Calculated properties

compound, space group, theory, density [g cm⁻³], mean NN distance [Å], unit-cell parameter a [Å], cell length b [Å], lattice parameter c [Å], observed
CoFe, Imma, DFT (PBE), 8.355, 2.484, 4.967, 7.394, 4.969, "CoFe (wairauite, Pm-3m): density = 8.23 g/cm³ (calculated from X-ray cell)"